Simulation summary

Cu1 Ga1 Se4 Si1 (#82), temperature: 300, mass of: Cu, mass: 200.0
functional: Boltzmann equation in r²SCAN, with Cu's mass set to 200
orientation-averaged phonon thermal conductivity at 300 K from the Boltzmann transport equation using r²SCAN and a modified mass for one element: 3.93 W m⁻¹ K⁻¹
maximum directional κL at 300 K from the r2SCAN phonon Boltzmann transport equation with one element's mass modified: 4.38 W m⁻¹ K⁻¹
r2SCAN BTE phonon thermal conductivity κph in the direction of poorest heat conduction at 300 K, with one element assigned a different mass: 3.71 W m⁻¹ K⁻¹
lattice thermal conductivity anisotropy κ_max/κ_min at 300 K with one element's mass changed (BTE, r2SCAN): 1.18
mean phonon thermal conductivity of the isotopically pure crystal at 300 K from the Boltzmann transport equation in r2SCAN, with the mass of one element altered: 3.97 W m⁻¹ K⁻¹
r²SCAN BTE mode-averaged phonon linewidth normalized by frequency at 300 K with mass substitution on one element: 1.88 %

ordered MgTe₀.₇₅S₀.₂₅ (#25), temperature: 300, mass of: Mg, mass: 112.4
functional: Boltzmann equation in r²SCAN+rVV10, with Mg's mass set to 112.4
orientation-averaged phonon thermal conductivity at 300 K from the Boltzmann transport equation using r²SCAN and a modified mass for one element: 5.64 W m⁻¹ K⁻¹
maximum directional κL at 300 K from the r2SCAN phonon Boltzmann transport equation with one element's mass modified: 6.52 W m⁻¹ K⁻¹
r2SCAN BTE phonon thermal conductivity κph in the direction of poorest heat conduction at 300 K, with one element assigned a different mass: 4.93 W m⁻¹ K⁻¹
lattice thermal conductivity anisotropy κ_max/κ_min at 300 K with one element's mass changed (BTE, r2SCAN): 1.32
mean phonon thermal conductivity of the isotopically pure crystal at 300 K from the Boltzmann transport equation in r2SCAN, with the mass of one element altered: 5.87 W m⁻¹ K⁻¹
r²SCAN BTE mode-averaged phonon linewidth normalized by frequency at 300 K with mass substitution on one element: 1.10 %

Ca4 O6 Pd1 (#167), temperature: 300, mass of: Ca, mass: 137.3
functional: Boltzmann equation in r²SCAN, with Ca's mass set to 137.3
orientation-averaged phonon thermal conductivity at 300 K from the Boltzmann transport equation using r²SCAN and a modified mass for one element: 2.93 W m⁻¹ K⁻¹
maximum directional κL at 300 K from the r2SCAN phonon Boltzmann transport equation with one element's mass modified: 3.72 W m⁻¹ K⁻¹
r2SCAN BTE phonon thermal conductivity κph in the direction of poorest heat conduction at 300 K, with one element assigned a different mass: 2.54 W m⁻¹ K⁻¹
lattice thermal conductivity anisotropy κ_max/κ_min at 300 K with one element's mass changed (BTE, r2SCAN): 1.47
mean phonon thermal conductivity of the isotopically pure crystal at 300 K from the Boltzmann transport equation in r2SCAN, with the mass of one element altered: 2.96 W m⁻¹ K⁻¹
r²SCAN BTE mode-averaged phonon linewidth normalized by frequency at 300 K with mass substitution on one element: 2.54 %

orthorhombic strontium stannate (#62), temperature: 300, mass of: Sr, mass: 40.1
functional: Boltzmann equation in r²SCAN, with Sr's mass set to 40.1
orientation-averaged phonon thermal conductivity at 300 K from the Boltzmann transport equation using r²SCAN and a modified mass for one element: 5.66 W m⁻¹ K⁻¹
maximum directional κL at 300 K from the r2SCAN phonon Boltzmann transport equation with one element's mass modified: 5.68 W m⁻¹ K⁻¹
r2SCAN BTE phonon thermal conductivity κph in the direction of poorest heat conduction at 300 K, with one element assigned a different mass: 5.65 W m⁻¹ K⁻¹
lattice thermal conductivity anisotropy κ_max/κ_min at 300 K with one element's mass changed (BTE, r2SCAN): 1.00
mean phonon thermal conductivity of the isotopically pure crystal at 300 K from the Boltzmann transport equation in r2SCAN, with the mass of one element altered: 5.70 W m⁻¹ K⁻¹
r²SCAN BTE mode-averaged phonon linewidth normalized by frequency at 300 K with mass substitution on one element: 2.15 %

Cu1 Hg1 In1 Te3 (#20), temperature: 300, mass of: Hg, mass: 89.2
functional: Boltzmann equation in r²SCAN, with Hg's mass set to 89.2
remark: without scattering by electrons
orientation-averaged phonon thermal conductivity at 300 K from the Boltzmann transport equation using r²SCAN and a modified mass for one element: 2.51 W m⁻¹ K⁻¹
maximum directional κL at 300 K from the r2SCAN phonon Boltzmann transport equation with one element's mass modified: 2.81 W m⁻¹ K⁻¹
r2SCAN BTE phonon thermal conductivity κph in the direction of poorest heat conduction at 300 K, with one element assigned a different mass: 1.98 W m⁻¹ K⁻¹
lattice thermal conductivity anisotropy κ_max/κ_min at 300 K with one element's mass changed (BTE, r2SCAN): 1.42
mean phonon thermal conductivity of the isotopically pure crystal at 300 K from the Boltzmann transport equation in r2SCAN, with the mass of one element altered: 2.52 W m⁻¹ K⁻¹
a-axis lattice thermal conductivity κ_lat at 300 K with mass substitution on one element (r2SCAN, phonon BTE): 1.98 W m⁻¹ K⁻¹

KMgAs (P4/nmm), temperature: 300, mass of: K, mass: 133.0
functional: Boltzmann equation in r²SCAN, with K's mass set to 133
orientation-averaged phonon thermal conductivity at 300 K from the Boltzmann transport equation using r²SCAN and a modified mass for one element: 2.71 W m⁻¹ K⁻¹
maximum directional κL at 300 K from the r2SCAN phonon Boltzmann transport equation with one element's mass modified: 3.44 W m⁻¹ K⁻¹
r2SCAN BTE phonon thermal conductivity κph in the direction of poorest heat conduction at 300 K, with one element assigned a different mass: 1.25 W m⁻¹ K⁻¹
lattice thermal conductivity anisotropy κ_max/κ_min at 300 K with one element's mass changed (BTE, r2SCAN): 2.76
mean phonon thermal conductivity of the isotopically pure crystal at 300 K from the Boltzmann transport equation in r2SCAN, with the mass of one element altered: 2.77 W m⁻¹ K⁻¹
r²SCAN BTE mode-averaged phonon linewidth normalized by frequency at 300 K with mass substitution on one element: 2.03 %

monticellite (calcium magnesium orthosilicate), temperature: 300, mass of: Ca, mass: 300.0
functional: Boltzmann equation in r²SCAN, with Ca's mass set to 300
orientation-averaged phonon thermal conductivity at 300 K from the Boltzmann transport equation using r²SCAN and a modified mass for one element: 4.49 W m⁻¹ K⁻¹
maximum directional κL at 300 K from the r2SCAN phonon Boltzmann transport equation with one element's mass modified: 5.28 W m⁻¹ K⁻¹
r2SCAN BTE phonon thermal conductivity κph in the direction of poorest heat conduction at 300 K, with one element assigned a different mass: 3.18 W m⁻¹ K⁻¹
lattice thermal conductivity anisotropy κ_max/κ_min at 300 K with one element's mass changed (BTE, r2SCAN): 1.66
mean phonon thermal conductivity of the isotopically pure crystal at 300 K from the Boltzmann transport equation in r2SCAN, with the mass of one element altered: 4.67 W m⁻¹ K⁻¹
r²SCAN BTE mode-averaged phonon linewidth normalized by frequency at 300 K with mass substitution on one element: 1.65 %

stannite Cu₂HgGeTe₄, temperature: 300, grain: 20, mass of: Hg, mass: 9.0
functional: Boltzmann equation in r²SCAN+rVV10, with Hg's mass set to 9
remark: without scattering by electrons
orientation-averaged phonon thermal conductivity at 300 K from the Boltzmann transport equation using r²SCAN and a modified mass for one element: 5.71 W m⁻¹ K⁻¹
maximum directional κL at 300 K from the r2SCAN phonon Boltzmann transport equation with one element's mass modified: 6.19 W m⁻¹ K⁻¹
r2SCAN BTE phonon thermal conductivity κph in the direction of poorest heat conduction at 300 K, with one element assigned a different mass: 4.76 W m⁻¹ K⁻¹
lattice thermal conductivity anisotropy κ_max/κ_min at 300 K with one element's mass changed (BTE, r2SCAN): 1.30
mean phonon thermal conductivity of the isotopically pure crystal at 300 K from the Boltzmann transport equation in r2SCAN, with the mass of one element altered: 5.82 W m⁻¹ K⁻¹
a-axis lattice thermal conductivity κ_lat at 300 K with mass substitution on one element (r2SCAN, phonon BTE): 6.19 W m⁻¹ K⁻¹